Simulation summary

compound  system  functional  Wiberg bond index of the W–O bond to the leaving group  q_IAO(leaving O) [e]
the third transition state in the aqueous cleavage of the W-O bond of WO2(OH)-OWO2OH (a cluster model of WO3) by HF2⁻  3 further explicit waters, etchant at 1 mol/L, a path on which the metal first binds the new group; at this point: W-O breaks  ωB97M-V/SMD//B3LYP-D4  0.03  -0.73